Simulation summary

r2SCAN run on SrMgZnSb2 (Cmc2_1) finished: density = 5.088 g/cm³, mean distance to the nearest neighbour = 2.866 Å, lattice constant a = 4.401 Å, lattice constant b = 18.01 Å, lattice constant c = 6.930 Å, mean distance from the Mg site to its 14 nearest neighbours = 3.408 Å
PBEsol run on PtPd3Fe4 (I4/mmm), spins alternating (110) planes finished: density = 11.61 g/cm³, mean distance to the nearest neighbour = 2.631 Å
r2SCAN run on Sc4SiGe3 (P-1), P-1 order with 25% unlike pairs finished: density = 4.689 g/cm³, mean distance to the nearest neighbour = 2.655 Å, lattice constant a = 6.575 Å, lattice constant b = 6.577 Å, lattice constant c = 8.026 Å
r2SCAN run on WPd2Cu (Fmmm) finished: density = 13.53 g/cm³, mean distance to the nearest neighbour = 2.687 Å, lattice constant a = 5.373 Å, lattice constant b = 5.375 Å, lattice constant c = 7.823 Å, mean distance from the W site to its 12 nearest neighbours = 2.714 Å
r2SCAN run on Ca3Fe2O5I2 (I4/mmm) finished: density = 4.419 g/cm³, mean distance to the nearest neighbour = 2.302 Å, lattice constant a = 3.908 Å, lattice constant c = 27.84 Å, mean distance from the I site to its 14 nearest neighbours = 3.648 Å
PBEsol run on LiErNiSn (F-43m) finished: density = 8.664 g/cm³, mean distance to the nearest neighbour = 2.797 Å, lattice constant a = 6.460 Å, mean distance from the Er site to its 8 nearest neighbours = 2.797 Å
PBEsol run on KAcFeH6 (P3m1) finished: density = 5.518 g/cm³, mean distance to the nearest neighbour = 1.820 Å, lattice constant a = 5.029 Å, lattice constant c = 4.507 Å, mean distance from the K site to its 9 nearest neighbours = 2.616 Å
r2SCAN run on Pb2FeBiO6 (Fm-3m) finished: density = 9.515 g/cm³, lattice constant a = 8.149 Å, mean distance from the Pb site to its 12 nearest neighbours = 2.882 Å
PBEsol run on Ta4RuCo4Ni (P4/mmm) finished: density = 13.74 g/cm³, mean distance to the nearest neighbour = 2.576 Å, lattice constant a = 3.074 Å, lattice constant c = 14.31 Å, mean distance from the Ta site to its 14 nearest neighbours = 2.802 Å
r2SCAN run on Zn3CdPb4As6Sb2 (P1) finished: density = 6.544 g/cm³, mean distance to the nearest neighbour = 2.568 Å, lattice constant a = 7.547 Å, lattice constant b = 7.557 Å, lattice constant c = 8.665 Å, mean distance from the Pb site to its 4 nearest neighbours = 2.778 Å
PBEsol run on LaCaPS (R-3m) finished: density = 3.824 g/cm³, mean distance to the nearest neighbour = 2.813 Å, lattice constant a = 4.733 Å, lattice constant c = 32.51 Å, mean distance from the Ca site to its 4 nearest neighbours = 2.854 Å
r2SCAN run on WGeO4 (P-42_1m) finished: density = 8.602 g/cm³, mean distance to the nearest neighbour = 1.914 Å, lattice constant a = 4.446 Å, lattice constant c = 6.261 Å, mean distance from the W site to its 6 nearest neighbours = 2.017 Å